Calculated properties

compound & method & remark & result \\
\hline
electron-induced dipolar dissociation of gaseous SiBr$_{3}$I into Br⁻ and SiBr$_{2}$I⁺ & B2GP-PLYP-D3(BJ)//ωB97X-D3(BJ) & not checked against measurements & thermochemical threshold at 0 K 7.83 eV \\
gas-phase formation of Zn(CH$_{3}$)I and CH$_{4}$ from Zn(CH$_{3}$)$_{2}$ and HI by protonolysis & PW6B95-D3(BJ)//ωB97X-D3(BJ) & the same calculation in ωB97M-V missed its lab check on activation energies & 298 K activation enthalpy for the singlet channel measured from the separated-reactant asymptote 25.9 kJ mol⁻¹ \\